Simulation summary

(201) Be2Ni2RuTm surface (Cmmm, #65), spin-paired calculation by r²SCAN -> surface energy γ 2.21 J/m2
Lu2Mo4Ga3C3 (Cmcm), (310) surface by r²SCAN -> surface energy γ 1.90 J/m2
(110) GaIrTi6 surface (Pm-3, #200) by GGA-PBEsol -> surface energy γ 2.21 J/m2
(111) B6Ta5 surface (Cmmm, #65) by r²SCAN -> surface energy γ 3.04 J/m2
(101) LiNaO4SiSr surface (I-4, #82) by r²SCAN -> surface energy γ 0.95 J/m2
(213) T2-B2SiTa5 surface by r²SCAN -> surface energy γ 3.19 J/m2
(010) AlNi4Th surface (Cmmm, #65), spin-paired calculation by r²SCAN -> surface energy γ 1.96 J/m2
(211) Ge2InY2 surface (P4/mbm, #127) by r²SCAN -> surface energy γ 0.88 J/m2